Computed values

optB88-vdW//r²SCAN+rVV10 gives bis(2,4-dimethylpentadienyl)ruthenium adsorbed on non-crystalline TiO2 with 4.1 surface OH groups per square nanometer (1.46 nm² cell) (remark: not checked against measurements; one patch of a glass that a learned potential made) an E_ads of the molecule (negative = bound) of -1.48 eV.

ωB97M-V//r²SCAN+rVV10 predicts that bis(ethylcyclopentadienyl)ruthenium adsorbed on a full inhibitor layer of (dimethylamino)trimethylsilane (bound by SiMe3(NMe2) + H* → SiC3H9* + C2H7N; 2.0 per nm²) on β-Si3N4(0001) with 6.0 OH and 6.0 NH per nm² (1.50 nm² cell) (remark: not checked against measurements; the slab has a lower form) has an E_ads of the molecule (negative = bound) of -0.74 eV.

ωB97M-V//r²SCAN+rVV10 gives butanethiol adsorbed on α-cristobalite SiO2(101) with 4.9 NH2 per nm² (1.63 nm² cell) (remark: not checked against measurements; the slab has a lower form; the surface is metastable, as it has a lower form) an E_ads of the molecule (negative = bound) of -0.69 eV.

ωB97M-V//r²SCAN+rVV10 gives H2 adsorbed on a full inhibitor layer of methanesulfonic acid (bound by MeSO3H + OH* → CH3SO3* + H2O; 3.6 per nm²) on amorphous Al2O3 with 7.2 OH per nm² (1.11 nm² cell) (remark: r2SCAN+rVV10 missed its lab check on layers' densities and losses; one patch of a glass that a learned potential made; the reference surface relaxed to a lower form; the slab has a lower form) an E_ads of the molecule (negative = bound) of -0.09 eV.

rev-vdW-DF2//r²SCAN+rVV10 predicts that MoO2Cl2 adsorbed on a full inhibitor layer of butanethiol (bound by BuSH → C4H9* + S* + ½ H2; 2.7 per nm²), less one molecule per cell, on bare W(110) surface (1.48 nm² cell) (remark: not checked against measurements) has an E_ads of the molecule (negative = bound) of -3.58 eV.

r²SCAN+rVV10 predicts that H2 adsorbed on amorphous HfO2 (OH density 6.7 nm⁻²) with MoF6 dissociatively chemisorbed as MoF5* and F* (the Mo atom having extracted one surface O in the relaxed product) (1.19 nm² cell) (remark: not checked against measurements; one patch of a glass that a learned potential made; the precursor's own reaction is doubtful) has an E_ads of the molecule (negative = bound) of -0.08 eV.

r²SCAN+rVV10 predicts that H2O adsorbed on a full inhibitor layer of trichloro(propyl)silane (bound by Si(nPr)Cl3 → SiC3H7Cl2* + Cl*; 2.0 per nm²) on bare Cu(111) surface (1.48 nm² cell) (remark: this method missed its lab check on layers' densities and losses; includes a rearrangement of the surface) has an E_ads of the molecule (negative = bound) of -0.40 eV.

optB88-vdW//r²SCAN+rVV10 gives MoCl5 adsorbed on a full inhibitor layer of trimethoxy(phenyl)silane (bound by SiPh(OMe)3 → SiC9H13O3* + ½ H2; 1.3 per nm²), less one molecule per cell, on bare Mo(110) surface (1.54 nm² cell) (remark: not checked against measurements; a better pose may have been missed; the adsorbed precursor is ionized, so this holds only at about one per cell) an E_ads of the molecule (negative = bound) of -1.20 eV.

rev-vdW-DF2//r²SCAN+rVV10 gives butanethiol adsorbed on hydroxylated (0001) surface of hexagonal La2O3 with 10.0 OH groups per nm² (1.20 nm² cell) (remark: not checked against measurements; includes a rearrangement of the surface; the slab has a lower form; the surface has many forms, and lower ones may exist) an E_ads of the molecule (negative = bound) of -0.69 eV.

r²SCAN+rVV10 predicts that phenylphosphonic acid adsorbed on bare Ru(0001) surface (1.01 nm² cell) has an E_ads of the molecule (negative = bound) of -3.85 eV.

rev-vdW-DF2//r²SCAN+rVV10 gives RuO4 adsorbed on a full inhibitor layer of pyrrole (bound by pyrrole → C4H4N* + ½ H2; 3.9 per nm²) on TiN(100) (clean surface) (1.78 nm² cell) (remark: not checked against measurements; the inhibitors move aside, over an unknown barrier) an E_ads of the molecule (negative = bound) of -4.41 eV.

optB88-vdW//r²SCAN+rVV10 gives SiH2Cl2 adsorbed on clean Si0.5Ge0.5(100)-p(2×2) with buckled dimers (1.22 nm² cell) (remark: not checked against measurements; a lower, reacted state exists; one random arrangement of the alloy) an E_ads of the molecule (negative = bound) of -0.52 eV.

r²SCAN+rVV10 predicts that tetrakis(dimethylamido)hafnium adsorbed on a full inhibitor layer of acetic acid (bound by AcOH → C2H3O2* + H*; 3.2 per nm²), less one molecule per cell, on clean C54-TiSi2(001) (1.57 nm² cell) (remark: not checked against measurements; the slab has a lower form) has an E_ads of the molecule (negative = bound) of -1.69 eV.

optB88-vdW//r²SCAN+rVV10 gives trimethoxy(propyl)silane adsorbed on amorphous MoO3 surface bearing 4.1 OH groups per square nanometer, a model of the native oxide on Mo metal (1.46 nm² cell) (remark: not checked against measurements; one patch of a glass that a learned potential made) an E_ads of the molecule (negative = bound) of -1.21 eV.

HSE06-D3(BJ)//r²SCAN+rVV10 gives dimethylbis(methylcyclopentadienyl)hafnium adsorbed on AlN(0001), with NH2 on three in four of the top Al atoms and NH3 on the rest (1.00 nm² cell) (remark: not checked against measurements; the polar slab has an unscreened field) an E_ads of the molecule (negative = bound) of -0.80 eV.

r²SCAN+rVV10 predicts that bis(ethylcyclopentadienyl)ruthenium adsorbed on a full inhibitor layer of bis(dimethylamino)dimethylsilane (bound by SiMe2(NMe2)2 → SiC6H17N2* + ½ H2; 0.7 per nm²) on bare Co(0001) (1.47 nm² cell) (remark: not checked against measurements; the inhibitors move aside, over an unknown barrier) has an E_ads of the molecule (negative = bound) of -0.55 eV.

optB88-vdW//r²SCAN+rVV10 predicts that tetrakis(dimethylamido)hafnium adsorbed on a full inhibitor layer of aniline (bound by aniline + OH* → C6H6N* + H2O; 3.9 per nm²), less one molecule per cell, on non-crystalline Ta2O5 with 4.7 surface OH groups per square nanometer (1.27 nm² cell) (remark: not checked against measurements; one patch of a glass that a learned potential made; the slab has a lower form) has an E_ads of the molecule (negative = bound) of -1.00 eV.

HSE06-D3(BJ)//r²SCAN+rVV10 gives tetrakis(dimethylamido)hafnium adsorbed on a full inhibitor layer of bis(dimethylamino)dimethylsilane (bound by SiMe2(NMe2)2 + H* → SiC4H12N* + C2H7N; 2.3 per nm²), less one molecule per cell, on hydroxylated monoclinic ZrO2(-111), with 4.5 bridging OH per nm² (1.33 nm² cell) (remark: not checked against measurements) an E_ads of the molecule (negative = bound) of -2.10 eV.

r²SCAN+rVV10 gives bis(ethylcyclopentadienyl)ruthenium adsorbed on a full inhibitor layer of aniline (bound by aniline + OH* → C6H6N* + H2O; 3.6 per nm²) on wurtzite-type CoO(0001) surface with a bridging OH coverage of 5.7 nm⁻² (model of the native oxide of Co) (1.40 nm² cell) (remark: not checked against measurements) an E_ads of the molecule (negative = bound) of -0.76 eV.